amorphous In-Ga-Zn oxide (In:Ga:Zn = 2:2:1), O atom (bonded to 2 In and 1 Ga at 1.83 to 2.15 Å), defect-free, quenched sample 4
functional: HSE06 on r2SCAN geometries
remark: such values missed their lab check; a learned potential made the glass
¹⁷O quadrupole coupling C_Q (eQV_zz/h): -4.85 MHz

gaseous MnBr(CO)5⁺, doublet, cation of: bromopentacarbonylmanganese
functional: ωB97X-D3(BJ)
remark: a ground state's spin is unsure
lowest Hirshfeld ligand spin population ρs(CO): -0.01
highest Hirshfeld spin population on one carbonyl ligand: 0.02

the reactant complex of the gas-phase silylation CuI + Si2H6 → Cu(SiH3) + SiH3I, singlet
functional: ωB97X-D3(BJ)
entropy minus the summed entropies of the isolated reactants, all at 1 bar and 298 K: -132.1 J/(mol K)
internuclear distance R(Cu–H) of the additional bond between the two reactant fragments: 1.63 angstrom
bond order (Mayer) of the additional Cu···H bonding interaction between the reactants: 0.36
Hirshfeld partial charge summed over the first reactant's atoms: -0.08 e

Sr-substituted m-phase HfO₂ (P21/c) with a Sr cation fraction of 6.25% and a compensating O-vacancy fraction of 3.12%, on a (111) polar-phase template at +2% epitaxial strain, in its own energetically favored orientation, one Hf₃₀Sr₂O₆₂ quasirandom configuration
functional: DFT-PBEsol
remark: not checked against measurements
smallest of the three pseudocubic lattice parameters: 4.982 angstrom
middle pseudocubic lattice parameter: 5.149 angstrom
maximum pseudocubic lattice parameter: 5.299 angstrom

hafnium monosilicide in #62, Hf-site vacancy
functional: RPBE
remark: the same calculation in r2SCAN missed its lab check on diffusion in compounds; a lower path may exist
migration barrier along the a axis: 3.79 eV
activation energy for diffusion along a (formation + migration), stoichiometric crystal at 300 °C: 5.79 eV
migration energy along the c axis: 3.79 eV
activation enthalpy for diffusion parallel to c, ΔHf + ΔHm, at stoichiometry and 300 °C: 5.79 eV

gaseous Ti(SiH3)(OMe)3⁺, doublet, rearranged, cation of: trimethoxo(silyl)titanium
functional: ωB97X-D3(BJ)
stockholder (Hirshfeld) charge on Ti: 0.70 e
Hirshfeld atomic spin population of titanium: 0.99

Ta at the coincidence boundary between Mo (001) and TiN (001), substitutional solute on the Mo sublattice at 2.9 Å from the interfacial plane, 0.79 nm² per solute, 8:9 supercell matching, rotation 45°, in-plane strain in TiN of -0.7% and -0.7%
functional: DFT-r2SCAN
remark: not checked against measurements; an idealized interface, with no sites tried inside the TiN
energy of the segregated solute minus that of the solute on a substitutional site in bulk Mo: 0.20 eV

monoclinic HfO₂(-111) hydroxylated to 2.3 bridged and 2.3 terminal OH groups/nm², C atom (in C5H6HfO; bonded to H, 2 C and Hf; one of 5 alike) of the adsorbed product of the step (O)2Hf(C5H5)(NMe2)* + H2O → (O)2Hf(C5H5)(OH)* + HNMe2 (earlier: HfCp(NMe2)3 binds at O-H and loses NMe2 as HNMe2, then the grafted group loses NMe2 as HNMe2 to another O-H), at a coverage of 0.76/nm²
functional: r2SCAN ΔSCF on r2SCAN+rVV10 geometries
remark: not checked against measurements; the product may have lower forms
ΔEB(C 1s) vs. C bonded to H, 2 C and Hf in HfCp(NMe2)3(g): -0.16 eV
initial-state part of the C 1s shift (relative to C bonded to H, 2 C and Hf in gaseous HfCp(NMe2)3): 0.58 eV
final-state (screening) part of the C 1s shift (relative to C bonded to H, 2 C and Hf in gaseous HfCp(NMe2)3): -0.74 eV

dimolybdenum nitride in #141, Ruᵢ diffusion
functional: DFT-r2SCAN
remark: not checked against measurements; the host's order may not be its lowest; the perfect host can distort, which makes this less sure; a lower, rearranged form of the interstitial may be missing; a lower, disordered structure isn't counted
barrier to long-range 3D migration: 1.29 eV
formation energy of the highest transition state for Ru migration, referenced to bulk Ru: 6.33 eV

In₂O₃ (amorphous), In atom (bonded to 6 O at 2.10 to 2.52 Å), quenched structure 1, no defects
functional: LAK on r2SCAN geometries
remark: such values missed their lab check, which had only other elements; a learned potential made the glass
indium-115 quadrupolar coupling C_Q: 269 MHz

bare CoSi2(111), ending in a Si-Co-Si trilayer, reaction SiMe3(NMe2) → SiMe3* + NMe2* (SiMe3(NMe2) = (dimethylamino)trimethylsilane), 1.10 nm² cell, gas at 10 Pa
functional: transition-state theory on r2SCAN+rVV10
remark: this method missed its lab check on sticking probabilities; the product can fall back, so it assumes a further step that takes 1 s; with estimated vibrations
log10 of the net rate per site in s⁻¹ at 150 °C, for this reaction in the absence of competing ones: -4.7
log10 of the net rate per site in s⁻¹ at 250 °C, for this reaction in the absence of competing ones: -6.5
log10 of the net rate per site in s⁻¹ at 350 °C, for this reaction in the absence of competing ones: -7.7
log10 of the net rate per site in s⁻¹ at 450 °C, for this reaction in the absence of competing ones: -8.5

third transition state in the aqueous cleavage of the Si-O bond of Si(OH)2-O in the ring Si(OH)2O(SiH2O)2 (a cluster model of strained SiO2) by H3PO4, 3 further explicit waters, etchant at 1 mol/L, associative path; at this point: Si-O breaks and 2 H transfers
functional: B3LYP-D4/C-PCM
length of the Si–O bond to the leaving group: 1.989 angstrom
magnitude of the imaginary wavenumber: 599 cm-1

short-circuited Mo(110)/Hf₀.₅Zr₀.₅O₂(001)/Mo(110) capacitor with a polar Pca2_1 film, 8 cation planes thick, ordered alloy, bcc Mo strained to fit the film, abrupt single-domain model, polarization counted from cubic fluorite, with 1/2 O removed for each outermost cation at its top interface, polarized away from the top interface
functional: TASK on r2SCAN+rVV10 geometries
remark: the same calculation in HSE06 missed its lab check
electron Schottky barrier height with polarization pointing away from the interface: 1.78 eV
n-type Schottky barrier with polarisation pointing towards the interface: 1.77 eV
hole SBH at the interface on the tail side of the polarization vector: 3.57 eV
hole barrier height for polarization directed toward the interface: 3.58 eV

amorphous SiOₓ with x = 1.75 (modelled as Si40O70), reaction Si-Si + HF → Si-F + H-Si of one molecule with one Si-Si bond, at one 2.32 Å bond picked as typical, with the attacked Si bonded to 3 O and 1 Si, and the leaving Si to 2 O and 2 Si at angles of 106°, 106° and 117° to the bond
functional: r2SCAN+rVV10
remark: not checked against measurements; the glass is a bond-switching model
reactant complex energy with respect to the isolated molecule and the empty glass: -0.09 eV

Si0.5Ge0.5(100)-(2×1), with one Cl on each dimer atom, reaction Ge2H6 → GeH2(GeH3)* + H*, 1.22 nm² cell
functional: rev-vdW-DF2//r2SCAN+rVV10
remark: not checked against measurements; one random arrangement of the alloy
final-state energy with products adsorbed, relative to reactants at infinite separation: 0.22 eV

the reaction Ru(C2H5)Cp(CO)2* → Ru(C2H5)(CO)2* + (Cp)* on Ru(10-15)
functional: harmonic transition-state theory on optB88-vdW//rev-vdW-DF2
remark: the same calculation in rev-vdW-DF2 missed its lab check on barriers; an earlier saddle may be higher; only an estimate, as no saddle converged
decadic logarithm of the forward rate coefficient in s⁻¹ at 200 °C: 7.5
decadic logarithm of the forward rate coefficient in s⁻¹ at 300 °C: 8.6
decadic logarithm of the forward rate coefficient in s⁻¹ at 400 °C: 9.3
log10 of the reverse rate coefficient in s⁻¹ per surface site at 300 °C, for unit coverages of the reacting species: -9.2
log10 of the reaction probability per gas-surface collision at 300 °C: 0.0

sapphire (aluminium oxide), La at the Al position, charge 0, atom: O with 3 Al at 1.83 to 1.94 Å and 1 La at 2.48 Å, 2.5 Å from the defect
functional: r2SCAN ΔSCF
remark: such values missed their lab check
ΔEB(O 1s) relative to the perfect crystal: -0.58 eV
O 1s initial-state CLS vs. defect-free bulk: -0.43 eV
final-state relaxation contribution to the O 1s BE shift from the perfect-lattice value: -0.15 eV

RuAl(110) (clean surface), surface Ru atom (bonded to H, 6 Al and 4 Ru, and to C of the adsorbate; 0.1 Å above the adsorbate-free surface's top heavy atom) beside reacted SiMe3Cl (split into C2H6Si (on Ru), CH3 (on Ru) and Cl (on Al and Ru)), at a coverage of 1.00/nm²
functional: RPBE ΔSCF on r2SCAN+rVV10 geometries
remark: its lab check passed, but had no case like this; other products may be lower
ruthenium 3d5/2 core-electron binding energy shift (ΔCEBE) from the same level in the substrate: 0.10 eV

1T-rhodium ditelluride, at the r2SCAN equilibrium geometry
functional: DFT-HSE06
remark: without dispersion, so weakly bound layers or chains may lie too far apart
ρ₀λ product along a (constant mean free path approximation): 12.3 ×10⁻¹⁶ Ω m²
resistivity–mean free path product for transport along c, constant-λ approximation: 25.2 ×10⁻¹⁶ Ω m²
ρ×λ figure of merit (constant mean free path, from the isotropic average of the conductivity tensor): 14.8 ×10⁻¹⁶ Ω m²

3C-carborundum in #216, C-site vacancy adjacent to O at the C position, 3C polytype, charge +1, spin 1/2, about Cs symmetry, nucleus: Si with 4 C at 1.88 to 1.91 Å, 3.06 Å from the atom with the most spin, mean of 2 alike
functional: DFT-HSE06
site spin magnetisation (Voronoi-cell integration): 0.007 electrons
s contribution to the site's PAW-sphere spin magnetisation: 0.001 electrons
p-projected spin magnetization within the atom's PAW sphere: 0.003 electrons
integrated d spin density inside the atomic PAW sphere: 0.001 electrons

adsorbed nickel cluster of 5 atoms on clean GaN(10-10), without surface reaction
functional: r2SCAN+rVV10
remark: this method missed its lab check; the program warned about an electronic state
energy of the heaped or upright form less the flat-lying form: 0.49 eV

monolayer In₂S₃ in the α-In₂Se₃ structure, in a form with sixfold metals and the middle anion moved along a lattice vector, on the polar form's lattice
functional: DFT-PBEsol
remark: not checked against measurements
energy relative to the polar form: -27.46 meV per 5-atom cell

gas-phase reaction Mo(NtBu)2(NMe2)2 + H2O → Mo(NtBu)2(NMe2)(OH) + HNMe2
functional: ωB97M-V//PBE0-D3(BJ)
remark: not checked against measurements; the barrier from the reactants' complex may be much higher
enthalpy of activation, ΔH‡, at T = 298 K for a single step, with separated reactants as the zero of enthalpy: 10.9 kJ mol⁻¹
activation Gibbs energy ΔG‡ at 298 K and 1 bar for a single step, with separated reactants as the zero of energy: 62 kJ mol⁻¹
activation Gibbs energy ΔG‡ at 500 K and 1 bar for a single step, with separated reactants as the zero of energy: 96 kJ mol⁻¹
activation Gibbs energy ΔG‡ at 700 K and 1 bar for a single step, with separated reactants as the zero of energy: 130 kJ mol⁻¹

perovskite SrTiO3 with 1 Y for Sr and 1 Al for Ti in 8 formula units, one quasi-random cell, stress-free, space group P1, pseudocubic axes a ≤ b ≤ c
functional: DFT-PBEsol
remark: not checked against measurements
a-axis lattice constant: 3.855 angstrom
length of lattice vector b: 3.865 angstrom
c-axis lattice constant: 3.877 angstrom
cell volume divided by the number of formula units: 57.77 Å^3
avg. ∠M–X–M (X = anion linking MX₆ octahedra): 165.4 °
maximum deviation of the cell angles from 90°: 0.1 °